{"compound": "ordered W₀.₇₅Mo₀.₂₅Te₂", "space_group": "Pm, monoclinic", "method": "r²SCAN+rVV10", "remark": "doubtful: it includes the strain energy of another functional's geometry", "formation energy [eV/atom]": -0.14}
{"compound": "NaMoSO", "space_group": "R3m, rhombohedral", "method": "GGA-PBEsol", "formation energy [eV/atom]": -1.18}
{"compound": "Si3Ge3N8", "space_group": "C2", "method": "revPBE", "remark": "doubtful: it includes the strain energy of another functional's geometry", "formation energy [eV/atom]": -0.25}
{"compound": "Li₂AuAgCd₄", "space_group": "R3m, rhombohedral", "method": "RPBE", "remark": "doubtful: it includes the strain energy of another functional's geometry", "formation energy [eV/atom]": -0.21}
{"compound": "Cd₇SeSTe₅", "space_group": "Cm, monoclinic", "method": "r²SCAN", "formation energy [eV/atom]": -0.61}
{"compound": "zinc-blende BP", "space_group": "F-43m", "method": "WC", "formation energy [eV/atom]": -0.45, "experimental value": "formation enthalpy -115.5 kJ/mol (cubic, 298 K)"}
{"compound": "Al₃As₂P", "space_group": "P3m1, trigonal", "method": "DFT-LDA", "formation energy [eV/atom]": -0.51}
{"compound": "FeZnO₂", "space_group": "C2/m, monoclinic", "method": "r²SCAN", "remark": "not the ground state; doubtful: it includes the strain energy of another functional's geometry", "formation energy [eV/atom]": -1.35}
{"compound": "ordered AlTe₀.₅S₀.₅", "space_group": "R-3m, rhombohedral", "method": "PET-OMat-S (machine-learned potential)", "formation energy [eV/atom]": -0.30}
{"compound": "VW₄GeSi₉", "space_group": "I4mm, tetragonal", "method": "GGA-PBE", "formation energy [eV/atom]": -0.31}
{"compound": "CuH₂OCl", "space_group": "Cmcm, orthorhombic", "method": "GGA-PBEsol", "formation energy [eV/atom]": -0.74}
{"compound": "ordered Zr₀.₅Ti₀.₅O", "space_group": "P-6, hexagonal", "method": "GGA-PBE", "formation energy [eV/atom]": -2.57}
{"compound": "As2Sb2SeTe5", "space_group": "Cm", "method": "PBE+D3(BJ)", "formation energy [eV/atom]": -0.04}
{"compound": "Cd3Zn3SeTe5", "space_group": "Cm", "method": "GGA-PBEsol", "formation energy [eV/atom]": -0.39}
{"compound": "Zr₄VCr₂N₇", "space_group": "C2/m, monoclinic", "method": "GGA-PBEsol", "formation energy [eV/atom]": -1.33}
{"compound": "ordered Zr₀.₁₂₅Ti₀.₈₇₅Si", "space_group": "Amm2, orthorhombic", "method": "GGA-PBE", "remark": "doubtful: it includes the strain energy of another functional's geometry", "formation energy [eV/atom]": -0.51}
{"compound": "PbSi₅C₅Sn", "space_group": "Cm, monoclinic", "method": "GGA-PBE", "remark": "doubtful: it includes the strain energy of another functional's geometry", "formation energy [eV/atom]": 0.53}
{"compound": "InGa₄AlAs₆", "space_group": "Cm, monoclinic", "method": "GGA-PBE", "remark": "doubtful: it includes the strain energy of another functional's geometry", "formation energy [eV/atom]": -0.32}
{"compound": "Pb₂BiAsO₆", "space_group": "P4/mmm, tetragonal", "method": "GGA-PBEsol", "formation energy [eV/atom]": -0.97}
{"compound": "ZrSi₃CGe₃", "space_group": "Pmm2, orthorhombic", "method": "GGA-PBEsol", "formation energy [eV/atom]": 0.08}
{"compound": "MgCd5O6", "space_group": "Cm", "method": "GGA-PBE", "formation energy [eV/atom]": -1.27}
{"compound": "YFe₂", "space_group": "P6₃/mmc, hexagonal", "method": "GGA-PBEsol", "formation energy [eV/atom]": -0.07}
{"compound": "Ni₂InSb", "space_group": "Pmma, orthorhombic", "method": "GGA-PBEsol", "remark": "doubtful: it includes the strain energy of another functional's geometry", "formation energy [eV/atom]": -0.20}
{"compound": "ZrAlB₄", "space_group": "Pmmm, orthorhombic", "method": "GGA-PBEsol", "formation energy [eV/atom]": -0.50}